MgZnO$_{2}$ (Pmc2₁) with 3.12% Nb on the Mg site, 6.6×10²⁰ Nb atoms/cm³, neutral dopants arranged periodically in an ordered alloy, fixed undoped r2SCAN cell, without spin-orbit interaction
functional: r²SCAN
remark: the same calculation in HSE06 missed its lab check
rigid-band electron optical mass along [100] of the dopant-free host at the same carrier concentration: 0.429 m_0
Drude optical mass parallel to b for the undoped host bands rigidly filled with the same number of conduction electrons: 0.448 m_0
conductivity effective mass along c (pristine host, rigid-band model, same electron density): 0.439 m_0

MgZnO2 (Pmc21) with Sb on 6.25% of the Mg sites (1.3×10²¹ cm⁻³), ordered alloy, periodic array of neutral dopants, at the undoped r2SCAN lattice, site symmetry m, no spin-orbit coupling
functional: HSE06 on r2SCAN geometries
remark: this method missed its lab check; another form is close in energy, and other methods may prefer it
rigid-band electron optical mass along [100] of the dopant-free host at the same carrier concentration: 0.480 m_0
Drude optical mass parallel to b for the undoped host bands rigidly filled with the same number of conduction electrons: 0.496 m_0
conductivity effective mass along c (pristine host, rigid-band model, same electron density): 0.488 m_0

MgZnO$_{2}$ (Pmc2₁) with 3.12% Ga on the Mg site, 6.6×10²⁰ Ga atoms/cm³, neutral dopants arranged periodically in an ordered alloy, fixed undoped r2SCAN cell, without spin-orbit interaction
functional: TASK on r2SCAN geometries
remark: the same calculation in HSE06 missed its lab check
rigid-band electron optical mass along [100] of the dopant-free host at the same carrier concentration: 0.446 m_0
Drude optical mass parallel to b for the undoped host bands rigidly filled with the same number of conduction electrons: 0.473 m_0
conductivity effective mass along c (pristine host, rigid-band model, same electron density): 0.458 m_0

MgZnO2 (Pmc21) with F on 3.12% of the O sites (1.3×10²¹ cm⁻³), ordered alloy, periodic array of neutral dopants, site beside 2 Mg and 2 Zn, at the undoped r2SCAN lattice, site symmetry m, no spin-orbit coupling
functional: r²SCAN
remark: the same calculation in HSE06 missed its lab check; another form is close in energy, and other methods may prefer it
rigid-band electron optical mass along [100] of the dopant-free host at the same carrier concentration: 0.496 m_0
Drude optical mass parallel to b for the undoped host bands rigidly filled with the same number of conduction electrons: 0.516 m_0
conductivity effective mass along c (pristine host, rigid-band model, same electron density): 0.505 m_0